| Formula | Symmetry | Case | Functional | Remark | Result |
|---|---|---|---|---|---|
| bare monoclinic HfO2(-111) | - | surface Hf atom (bonded to 5 O, and to Cl of the adsorbate; 0.8 Å below the adsorbate-free surface's top heavy atom) beside the adsorbed product of the step TiCl3* → TiCl2* + Cl* (earlier: TiCl4 dissociates at its bond to Cl), coverage 0.76 per nm² | HSE06 ΔSCF on r2SCAN+rVV10 geometries | its lab check passed, but had no case like this; the product may have lower forms; less sure for a transition metal in a compound | Hf 4f7/2 BE shift from the substrate signal 0.06 eV |
| regular Ga–O bond near the Al2SiO5/GaN(0001) interface | - | 0.1 Å into the amorphous Al2SiO5 from interface 1, the Ga face, (0001), of GaN against Al2SiO5, total charge 0, reaction: Ga-O + H2 → Ga-H + H-O | r2SCAN + transition-state theory with a kT/h prefactor | one path at one site in one model; not checked against measurements | order of magnitude, log10(k/s⁻¹), of the forward rate with zero-point vibrational energy correction at 125 °C -2.6; order of magnitude, log10(k/s⁻¹), of the forward rate with zero-point vibrational energy correction at 400 °C 3.9 |
| cubic ordered In0.25Al0.75P | P-43m | Ba_Al, ordered alloy | r2SCAN with HSE06 band edges | a charge may not be stable; the host's gap may be too narrow; this method missed its lab check | (2+/+) double donor level above the valence band 0.32 eV; (2+/+) double donor level below the conduction band 2.09 eV |
| a-In-Ga-O (cation ratio In:Ga = 1:1) | - | In atom (bonded to 6 O; 3.90 Å from the defect) at an O vacancy with one H 2.4 Å away (charge -1; as H on metal; the missing O was bonded to 1 In and 2 Ga; the metals nearest to the vacant site are Ga at 1.3 Å, In at 1.9 Å, Ga at 2.2 Å, Ga at 3.6 Å and In at 3.6 Å) | HSE06 on r2SCAN geometries | such values missed their lab check, which had only other elements; a learned potential made the glass; metals trap two of the electrons, and in HSE06 such forms are almost never as stable as charge +1; the sign means little, as η is near 1 | ¹¹⁵In C_Q 179 MHz |
| bare (110) face of rutile TiO2 | - | reaction InMe3 → InMe2* + Me* (dissociative adsorption), 1.15 nm² simulation cell | transition-state theory on r2SCAN+rVV10 | this method missed its lab check on barriers; sensitive to the slab's thickness | log10 k_ads→TS (k in s⁻¹) at 100 °C 11.3; log10 k_ads→TS (k in s⁻¹) at 200 °C 11.6; log10 k_ads→TS (k in s⁻¹) at 300 °C 11.8; log10 k_ads→TS (k in s⁻¹) at 400 °C 12.0 |
| AlN(10-10), with one NH2 on each top Al and one H on each top N, after replacing 2.2 NH2 per nm² by Br | - | reaction NH2(surface) + HBr(g) → Br(surface) + NH3(g), 0.93 nm² cell | RPA@PBEsol//r2SCAN+rVV10 | not checked against measurements | average reaction energy from zero to this coverage -0.92 eV |
| clean (010) surface of β-Ga2O3 | - | surface Ga atom (bonded to 3 O, and to O of the adsorbate; 0.1 Å below the adsorbate-free surface's top heavy atom) beside intact adsorbed iPrOH, areal coverage of 0.73 per square nanometer | r2SCAN ΔSCF on r2SCAN+rVV10 geometries | its lab check passed, but had no case like this; the surface is metastable, as it has a lower form | Ga 2p3/2 BE shift from the substrate signal -0.17 eV; Ga 2p3/2 CLS in the initial-state approximation, relative to the substrate peak -0.22 eV; final-state component of the Ga 2p3/2 CLS (referenced to the substrate line) 0.05 eV |
| In2O3 (Ia-3) with Br on 2.08% of the O sites (9.5×10²⁰ cm⁻³) | - | periodic array of neutral dopants, at the undoped r2SCAN lattice, no spin-orbit coupling | DFT (r2SCAN) | the same calculation in HSE06 missed its lab check | calculated dopant-induced band-gap change ΔE_g between host-derived band edges 0.016 eV |
| a-In-Ga-O (cation ratio In:Ga = 2:1) | - | In atom (bonded to 7 O; to 6 O without the defect; 3.64 Å from the defect) at interstitial H (charge -1; as a hydroxyl; nearest metals In at 2.5 Å, In at 2.7 Å, In at 2.7 Å, In at 2.7 Å and In at 2.8 Å) | DFT (r2SCAN) | such values missed their lab check, which had only other elements; a learned potential made the glass; metals trap two of the electrons, and in HSE06 such forms are almost never as stable as charge +1; includes a lasting rearrangement of the glass; the sign means little, as η is near 1 | ¹¹⁵In C_Q -159 MHz; asymmetry parameter of the nuclear quadrupole interaction 0.91 |
| α-Al2O3 | R-3c | C on Al's site next to Ga on Al's site, charge 0, spin 1/2, about C1 symmetry, nucleus: O with 1 C at 1.39 Å and 3 Al at 1.97 to 2.18 Å, 1.39 Å from the atom with the most spin | r2SCAN on HSE06 geometries | this charge is never the stable one | ¹⁷O C_Q -9.12 MHz; spin density integrated over the atom's Voronoi cell 0.064 electrons |
| intermediate of water-mediated Si-O bond cleavage in SiH(GeH3)2-OH (SiGe cluster model) in aqueous solution | - | 3 further explicit waters, in pure water, associative path; at this point: adduct | ωB97M-V/SMD//B3LYP-D4 | - | bond order (Wiberg) of the Si–O linkage to the departing fragment 0.50; charge of the central Si in Knizia's intrinsic atomic orbital scheme 1.01 e; IAO-derived partial atomic charge on the O being displaced -0.91 e |
| surface obtained by adding 3.6 Cl atoms per nm² to bare Al(111) | - | recoil ejection of AlCl from the surface, kick along the outward normal to the group fragment of 1 Al and 1 Cl as a whole, which has 2 Al-Al and 2 Al-Cl bonds to the surface and whose Al lies 1.65 Å below the highest atom, 0.83 nm² cell at 0 K, one trajectory after a recoil of 2.249 eV, the departing fragment being the kicked atoms with any ligands that hung on them, less any that have broken away | r2SCAN molecular dynamics | - | magnetic moment within the departing fragment's atomic spheres at 21.87 fs 0.00 μ_B; magnetic moment within the departing fragment's atomic spheres at 44.15 fs 0.00 μ_B; magnetic moment within the departing fragment's atomic spheres at 102.58 fs 0.00 μ_B; magnetic moment within the departing fragment's atomic spheres at 231.14 fs 0.00 μ_B |
| atomic H adsorbed on Si-terminated tetragonal WSi2(112) precovered with 7.2 H per nm² | - | periodic surface cell of 1.24 square nanometres | rev-vdW-DF2 | the layer rearranges into a higher form than its reference, and a lower one may exist | net atoms-in-molecules (AIM) charge of the adsorbate -0.63 e; ΔWF on adsorption -0.04 eV; maximum harmonic vibrational wavenumber of the adsorbate 2061 cm-1 |
| substitutional Nb at a site 1.8 Å below the Cu(100) surface | - | - | BEEF-vdW on rescaled rev-vdW-DF2 geometries | the same calculation in rev-vdW-DF2 missed its lab check on pure metals | substitution energy of Nb for Cu relative to bulk Nb and bulk Cu 1.10 eV; impurity segregation energy, E(this site) − E(same site type 5.4 Å deep) -0.04 eV |
| 4H-SiC | - | nearest-neighbor O_i–Ti_Si pair, energetically preferred configuration in each charge state | hybrid DFT (HSE06) | a charge isn't stable at this strain; not checked against measurements | formation energy at -2% (001) biaxial strain relative to the unstrained crystal, charge state +1, Fermi level at the valence band maximum 1142 meV |
| wet-etch step in which HF in water breaks the Si-N bond of the SiCN cluster model SiF3-NHCH3 | - | 3 extra explicit H2O, [etchant] = 1 M, associative pathway | ωB97M-V/SMD//B3LYP-D4 | this method missed its lab check | ΔE_elec of the reactant complex vs. separated reactants -20.2 kJ/mol; electronic energy of TS1 (Si–F bond formation and 2 H transfers) relative to the separated reactants -19.8 kJ/mol; first-intermediate (adduct) electronic energy relative to the free reactants -61.2 kJ/mol; ΔE_elec of transition state TS2 (2-fold H transfer) vs. separated reactants -59.2 kJ/mol; relative electronic energy of the second intermediate (adduct, separated reactants set to zero) -124.4 kJ/mol; electronic energy of TS3 (Si–O bond formation) relative to separated reactants -115.7 kJ/mol |
| adsorbate-free Ir(111) surface | - | ordered monolayer of the thiol C6HF5S (R-SH → RS* + ½ H2, R = pentafluorophenyl), 3.93 × 10¹⁴ molecules/cm², 2 per cell | BEEF-vdW on rev-vdW-DF2 geometries | this kind of calculation missed its lab check; such changes were mostly too negative | work function shift ΔΦ on coating -0.13 eV |
| a shorted capacitor of polar (Pca21) ZrO2 (001) between Mo(110) electrodes | - | 8 cation planes thick, bcc Mo strained to fit the film, abrupt single-domain model, polarization counted from cubic fluorite, with 1/2 O removed and 1/2 F added for each outermost cation at its top interface, polarized toward the top interface, planes counted from the interface that the polarization points away from | r2SCAN+rVV10 | not checked against measurements | N(E_F) in cation plane 7 0.0079 per eV per cation; N(E_F) in cation plane 8 0.19 per eV per cation |
| a single Ir adatom at an A step (with a square microfacet) of Pt(111) | - | - | DFT (PBEsol) | functionals disagree on its spin | energy at the lower step edge relative to the terrace -1.570 eV |
| amorphous InGaZnO4 quenched at 3 K/ps | - | Zn atom (bonded to 4 O; 3.65 Å from the defect) at an O vacancy with one H 2.4 Å away (charge -1; as H on metal; the missing O was bonded to 2 Ga and 1 Zn; the metals nearest to the vacant site are Zn at 1.4 Å, Ga at 1.4 Å, Ga at 2.0 Å, Zn at 3.4 Å and Zn at 3.7 Å) | HSE06 on r2SCAN geometries | such values missed their lab check; a learned potential made the glass; it may ionize in a larger cell; metals trap two of the electrons, and in HSE06 such forms are almost never as stable as charge +1 | nuclear quadrupole coupling constant C_Q of ⁶⁷Zn 28.1 MHz |
| cubic Co-Al compound CoAl | Pm-3m | under uniaxial tension along [221], all other stress components relaxed | DFT (r2SCAN) | run without spin, though a magnetic state lies lower at the highest stress | separation of the cobalt–aluminum neighbours most extended by the load at 0% applied tensile strain 2.442 Å; separation of the cobalt–aluminum neighbours most extended by the load at 1% applied tensile strain 2.464 Å; separation of the cobalt–aluminum neighbours most extended by the load at 2.5% applied tensile strain 2.497 Å; separation of the cobalt–aluminum neighbours most extended by the load at 5% applied tensile strain 2.553 Å; separation of the cobalt–aluminum neighbours most extended by the load at 7.5% applied tensile strain 2.611 Å; separation of the cobalt–aluminum neighbours most extended by the load at 10% applied tensile strain 2.669 Å |
| hexagonal GaN | - | nearest-neighbor Ga_i–P_N pair, charge +1, C1 symmetry, local vibrational mode: the 3rd highest of 4 found about its light atoms, in a phonon gap | DFT (r2SCAN) | - | kinetic energy distribution (KED) fraction for the P atom in the defect 0.72; mode KE fraction on one Ga (2.30 Å from defect P) 0.12; mode KE fraction on one Ga (2.25 Å from defect P) 0.09; inclination to the c axis of the motion of the phosphorus atom in the defect 73 ° |
| alpha-quartz SiO2 | P3221 | C on Si's site next to a vacancy of O, net spin 1 μB at charge -1 and 0 μB at charge -2 | DFT (r2SCAN) | it has rearranged away from the named sites; one charge would lose its carrier to a band; such barriers missed their lab check, and real ones can be far lower | classical electron-capture energy barrier from the crossing of the configuration-coordinate curves, initial charge -1 0.37 eV; activation barrier for capture of an electron at charge -1, Marcus model 0.35 eV |
| C | Fd-3m | Al on C's site next to Al on C's site, charge +1, spin 1/2, about Cs symmetry, nucleus: C with 3 C at 1.49 to 1.63 Å and 2 Al at 1.79 to 2.26 Å, 4.17 Å from the atom with the most spin | hybrid DFT (HSE06) | - | smallest-magnitude principal component of the carbon-13 HFC tensor 4.55 MHz; middle principal component of the carbon-13 HFC tensor (ordered by magnitude) 4.86 MHz; largest-magnitude principal component of the carbon-13 HFC tensor 17.6 MHz; core spin-polarisation contribution to the ¹³C Fermi contact term -4.88 MHz |